First-principles data

Compound  Space group  Functional  Remark  Highest zone-center phonon frequency [cm⁻¹]
In4P2AsSb  P-4m2, tetragonal  PBEsol  without LO-TO splitting  302